compound  space group  system  theory  remark  EA [eV]
GeAsSe  -  neutral Se<sub>Ge</sub> defect (site 1 of 2) in a sheet, supercell size: 24 atoms  DFT-PBEsol  doubtful  4.26
Li<sub>2</sub>GeWO<sub>6</sub>  #148  (11-20) surface plane, film thickness 7.6 Å  HSE06@PBE  -  4.91